Calculated properties

Compound	Symmetry	System	Method	Remark	Segregation energy (on the site nearest the fault plane, negative if bound) [eV]
W	Im-3m	Zr on W's site at the top of the slip by 1/2[11-1] on (112)	RPBE on r²SCAN geometries	not checked against measurements	-0.287